DFT results

β-Si3N4(0001) with 6.0 NH2 and 6.0 NH per nm², etch step (*N)2(*NH)SiF + HF(g) → (*N)2SiF2···*NH2 (HF adding across the Si-N back bond (to *NH); biaxially strained by -2%), 1.44 nm² cell by transition-state theory on RPBE//r2SCAN+rVV10 (remark: r2SCAN+rVV10 missed its lab check on barriers; a lower path may exist) => log₁₀[r(1 Torr, 25 °C)/s⁻¹] for reaction from the gas phase (r per free site) -21.2, log₁₀[r(1 Torr, 250 °C)/s⁻¹] for reaction from the gas phase (r per free site) -11.1, log₁₀[r(1 Torr, 600 °C)/s⁻¹] for reaction from the gas phase (r per free site) -5.7, log10 k (k in s⁻¹, reaction from the adsorbed state, 25 °C) -14.8, log10 k (k in s⁻¹, reaction from the adsorbed state, 250 °C) -3.4
H-covered 4H-SiC(0001) with bilayer steps, reaction SiH3(g) + H* → SiH4(g) (abstraction by a radical) at a surface C atom at a step's edge, 2.62 nm² cell by transition-state theory on HSE06-D3(BJ)//r2SCAN+rVV10 (remark: r2SCAN+rVV10 missed its lab check on barriers; a barrierless path may exist) => log10 of the gas-surface reaction rate in s⁻¹ per free site at a reactant gas pressure of 1 Torr and 1100 °C 2.8, log10 of the gas-surface reaction rate in s⁻¹ per free site at a reactant gas pressure of 1 Torr and 1350 °C 3.1, log10 of the gas-surface reaction rate in s⁻¹ per free site at a reactant gas pressure of 1 Torr and 1600 °C 3.3
bare Ge(100)-p(2×2) buckled-dimer surface, etch step NF3(g) → F (on 1 Ge) + NF2 (on 1 Ge) (NF3 breaking its N-F bond), lateral cell area of 1.28 nm² by transition-state theory on rev-vdW-DF2//r2SCAN+rVV10 (remark: not checked against measurements) => log10 of the rate of passing over the activation barrier in s⁻¹ per available site, gas reactant at 1 Torr, 25 °C 3.4, log10 of the rate of passing over the activation barrier in s⁻¹ per available site, gas reactant at 1 Torr, 250 °C 3.1, log10 of the rate of passing over the activation barrier in s⁻¹ per available site, gas reactant at 1 Torr, 600 °C 3.2, log10 of the surface reaction rate constant in s⁻¹ at 25 °C, from the adsorbed state 11.6
(2×1)-reconstructed Si(100) surface with each dimer atom capped by a single H, etch step (*Si)2(*SiH)SiBr + H2O(g) → (*Si)2SiBr(OH) + *SiH2 (H2O breaking the Si-Si dimer bond), periodic slab with a lateral area of 1.18 nm² by transition-state theory on RPBE//r2SCAN+rVV10 (remark: r2SCAN+rVV10 missed its lab check on barriers) => log₁₀[r(1 Torr, 25 °C)/s⁻¹] for reaction from the gas phase (r per free site) -27.8, log₁₀[r(1 Torr, 250 °C)/s⁻¹] for reaction from the gas phase (r per free site) -14.9, log₁₀[r(1 Torr, 600 °C)/s⁻¹] for reaction from the gas phase (r per free site) -7.9
α-AlF3(01-12) at its fivefold site, ligand transfer F* + SiCl2(CH3)2 → Cl* + SiFCl(CH3)2, which hands Cl to a top Al atom (originally bonded to 5 F), 1.92 nm² cell by transition-state theory on RPBE//r2SCAN+rVV10 (remark: r2SCAN+rVV10 missed its lab check on barriers; the products lie above the transition state) => log10 of the rate of passing over the activation barrier in s⁻¹ per available site, gas reactant at 1 Torr, 250 °C -7.0, log10 of the rate of passing over the activation barrier in s⁻¹ per available site, gas reactant at 1 Torr, 350 °C -5.9
OH/H-terminated Si0.5Ge0.5(100) (OH on Si and H on Ge in each dimer, alternating sides of the row), etch step (*Ge)(*GeH)(*Si)Si(OH) + HF(g) → (*GeH)(*Si)SiF(OH) + *GeH (HF breaking the Si-Ge back bond), 1.22 nm² surface cell, reaction at Si breaking its 2.39 Å bond, initial-state bond distances 1.66 Å (O), 2.36 Å (Si), 2.39 Å (Ge) and 2.47 Å (Ge) by transition-state theory on rev-vdW-DF2//r2SCAN+rVV10 (remark: r2SCAN+rVV10 missed its lab check on barriers; one random arrangement of the alloy) => log₁₀[r(1 Torr, 250 °C)/s⁻¹] for reaction from the gas phase (r per free site) -5.7, log₁₀[r(1 Torr, 600 °C)/s⁻¹] for reaction from the gas phase (r per free site) -2.3, log10 k (k in s⁻¹, reaction from the adsorbed state, 25 °C) -12.4, log10 k (k in s⁻¹, reaction from the adsorbed state, 250 °C) -1.7, log10 k (k in s⁻¹, reaction from the adsorbed state, 600 °C) 4.0
α-cristobalite SiO2(101) with 4.9 single silanols per nm², reaction O-MoCl4* + MeOH → O-MoCl3(OMe)* + HCl (co-reactant's ligand exchange; following O-H* + MoCl5 → O-MoCl4* + HCl; the grafted Mo is bonded to one O of the surface), 1.63 nm² cell by transition-state theory on HSE06-D3(BJ)//r2SCAN+rVV10 (remark: r2SCAN+rVV10 missed its lab check on barriers; the products lie above the transition state; the saddle may be that of another motion) => log10 of the gas-surface reaction rate in s⁻¹ per free site at a reactant gas pressure of 1 Torr and 200 °C 2.9, log10 of the gas-surface reaction rate in s⁻¹ per free site at a reactant gas pressure of 1 Torr and 300 °C 2.4, log10 of the gas-surface reaction rate in s⁻¹ per free site at a reactant gas pressure of 1 Torr and 400 °C 2.1, log10 of the surface reaction rate constant in s⁻¹, starting from the adsorbed state, at 100 °C 3.5, log10 of the surface reaction rate constant in s⁻¹, starting from the adsorbed state, at 200 °C 5.4, log10 of the surface reaction rate constant in s⁻¹, starting from the adsorbed state, at 300 °C 6.6
fluorinated (-111)-oriented slab of monoclinic HfO2 with 18.3 × 10¹⁴ fluorine atoms per cm², etch step *HfF4 + HCl(g) → *HfF4-Cl + H (on 1 O) (HCl splitting its H-Cl bond), starting geometry around one Hf atom: Hf-O bonds of 1.96, 1.98, 2.22 Å, Hf-F bonds of 2.01, 2.05, 2.14, 2.34 Å, in a cell of 1.31 nm² by transition-state theory on r2SCAN+rVV10 (remark: not checked against measurements; the surface is metastable, as it has a lower form) => log10 of the rate of passing over the activation barrier in s⁻¹ per available site, gas reactant at 1 Torr, 25 °C -9.7, log10 of the rate of passing over the activation barrier in s⁻¹ per available site, gas reactant at 1 Torr, 250 °C -4.6, log10 of the rate of passing over the activation barrier in s⁻¹ per available site, gas reactant at 1 Torr, 600 °C -1.8, log10 of the surface reaction rate constant in s⁻¹ at 25 °C, from the adsorbed state -5.7, log10 of the surface reaction rate constant in s⁻¹ at 250 °C, from the adsorbed state 1.9, log10 of the surface reaction rate constant in s⁻¹ at 600 °C, from the adsorbed state 5.9
InP(110) (clean surface), reaction SiH4(g) → SiH3* + H* (dissociative adsorption; SiH3 goes to the P atom and H to the In atom) at two bonded surface atoms (bare In and bare P), periodic cell with a 1.47 nm² cross section by transition-state theory on r2SCAN+rVV10 (remark: this method missed its lab check on barriers) => log10 of the pseudo-first-order rate constant (s⁻¹) for reaction of a free site with the gas at 1 Torr and 400 °C -3.4, log10 of the pseudo-first-order rate constant (s⁻¹) for reaction of a free site with the gas at 1 Torr and 550 °C -2.1, log10 of the pseudo-first-order rate constant (s⁻¹) for reaction of a free site with the gas at 1 Torr and 700 °C -1.2, base-10 logarithm of the forward reaction rate constant (s⁻¹) from the adsorbed complex at 400 °C 3.2, base-10 logarithm of the forward reaction rate constant (s⁻¹) from the adsorbed complex at 550 °C 4.8, base-10 logarithm of the forward reaction rate constant (s⁻¹) from the adsorbed complex at 700 °C 5.9
fluorinated α-Al2O3(0001) with 15.3 F/nm², ligand transfer F* + HCl → Cl* + HF, which hands Cl to a top Al atom (originally bonded to 3 O and 3 F), lateral cell area of 1.37 nm² by transition-state theory on rev-vdW-DF2//r2SCAN+rVV10 (remark: r2SCAN+rVV10 missed its lab check on barriers; a lower path may exist) => log10 of the rate of passing over the activation barrier in s⁻¹ per available site, gas reactant at 1 Torr, 150 °C -36.5, log10 of the rate of passing over the activation barrier in s⁻¹ per available site, gas reactant at 1 Torr, 250 °C -29.0, log10 of the rate of passing over the activation barrier in s⁻¹ per available site, gas reactant at 1 Torr, 350 °C -23.9
2×1-reconstructed clean Si(001), reaction PH3(g) → PH2* + H* (dissociative adsorption; PH2 goes to the Si atom and H to the As atom) at the two atoms of one dimer (bare Si and bare As), 2.36 nm² slab cell by transition-state theory on rev-vdW-DF2//r2SCAN+rVV10 (remark: r2SCAN+rVV10 missed its lab check on barriers; a higher saddle may lie on the way) => log10 of the gas-surface reaction rate in s⁻¹ per free site at a reactant gas pressure of 1 Torr and 400 °C 1.8, log10 of the gas-surface reaction rate in s⁻¹ per free site at a reactant gas pressure of 1 Torr and 600 °C 1.9, log10 of the gas-surface reaction rate in s⁻¹ per free site at a reactant gas pressure of 1 Torr and 800 °C 2.1, log10 of the gas-surface reaction rate in s⁻¹ per free site at a reactant gas pressure of 1 Torr and 1000 °C 2.3
bare AlN(0001)-2×2 surface with Al adatoms, reaction GeH4(g) → GeH3* + H* (dissociative adsorption; GeH3 goes to the Al rest atom and H to the Al adatom) at an adatom and the nearest rest atom (bare Al and bare Al), 1.00 nm² slab cell by transition-state theory on r2SCAN+rVV10 (remark: this method missed its lab check on barriers; one fragment hasn't reached its own site) => log10 of the gas-surface reaction rate in s⁻¹ per free site at a reactant gas pressure of 1 Torr and 1100 °C 4.0, log10 of the gas-surface reaction rate in s⁻¹ per free site at a reactant gas pressure of 1 Torr and 1350 °C 4.0, log10 of the gas-surface reaction rate in s⁻¹ per free site at a reactant gas pressure of 1 Torr and 1600 °C 4.0, log10 of the surface reaction rate constant in s⁻¹, starting from the adsorbed state, at 1100 °C 11.5, log10 of the surface reaction rate constant in s⁻¹, starting from the adsorbed state, at 1350 °C 11.6, log10 of the surface reaction rate constant in s⁻¹, starting from the adsorbed state, at 1600 °C 11.7
clean Ge(001)-2×1, reaction AsH3(g) → AsH2* + H* (dissociative adsorption; AsH2 goes to the Ge atom and H to the Sn atom) at neighbouring atoms of two dimers in one row (bare Ge and bare Sn), 2.56 nm² cell by transition-state theory on r2SCAN+rVV10 (remark: this method missed its lab check on barriers) => log10 of the gas-surface reaction rate in s⁻¹ per free site at a reactant gas pressure of 1 Torr and 300 °C 4.1, log10 of the gas-surface reaction rate in s⁻¹ per free site at a reactant gas pressure of 1 Torr and 400 °C 3.8, log10 of the gas-surface reaction rate in s⁻¹ per free site at a reactant gas pressure of 1 Torr and 500 °C 3.6
clean (11-20) face of GaN, reaction H2O(g) → OH* + H* (dissociative adsorption; OH goes to the Ga atom and H to the N atom) at two bonded surface atoms (bare Ga and bare N), 1.14 nm² slab cell by transition-state theory on rev-vdW-DF2//r2SCAN+rVV10 (remark: r2SCAN+rVV10 missed its lab check on barriers) => log10 of the gas-surface reaction rate in s⁻¹ per free site at a reactant gas pressure of 1 Torr and 700 °C 4.0, log10 of the gas-surface reaction rate in s⁻¹ per free site at a reactant gas pressure of 1 Torr and 900 °C 3.8, log10 of the gas-surface reaction rate in s⁻¹ per free site at a reactant gas pressure of 1 Torr and 1100 °C 3.6, log10 of the surface reaction rate constant in s⁻¹, starting from the adsorbed state, at 700 °C 8.2, log10 of the surface reaction rate constant in s⁻¹, starting from the adsorbed state, at 900 °C 9.1, log10 of the surface reaction rate constant in s⁻¹, starting from the adsorbed state, at 1100 °C 9.8